Computed values

Formula & Symmetry & Theory & Result \\
\hline
trigonal Hf3Zn2Ga & P-3m1 & PET-OMat-S (machine-learned potential) & energy of formation -0.24 eV/atom \\
trigonal BaTaNbF6 & P312 & PBEsol+DMFT & largest lasting moment of a d shell in the paramagnet 0.059 μB; largest instantaneous moment of a d shell 1.456 μB \\
monoclinic In4Al3P6Bi & Cm & DFT (r2SCAN) & mean electron mass 0.11 m_e \\
tetragonal ordered PbS0.2Se0.6Te0.2 & I4mm & hybrid DFT (HSE06) & calculated smallest direct gap 0.868 eV \\